DFT results

LaMgPd2Ga2 intermetallic (space group P-3m1) was studied in DFT-r2SCAN, where its volume equals 20 Å³/atom.